DFT results

GGA-PBE gives trigonal CsCu3S2 in P-3m1 (uniaxial strain ε = -4.5% along [1-100]) a hole mass (harmonic mean over directions) of 0.694 m_e, an energy relative to the unstrained cell of 3.475 meV/atom and a uniaxial stress, positive in tension of -0.795 GPa.
GFN1-xTB (tight binding) predicts that In2AlGaN4 in P3m1 (-1.6% uniaxial strain along [11-20]) has a volume of 14.8 Å³ per atom.